Computed values

Mg3CdTe4 [P-43m], interstitial B, an ordered alloy, with the pure elements as reservoirs | r2SCAN+rVV10 with HSE06 band edges (remark: a lower state may be missing; not checked against measurements) | energy of defect formation with the Fermi level at the gap centre: 4.29 eV | defect charge state q (E_F at midgap): 1 e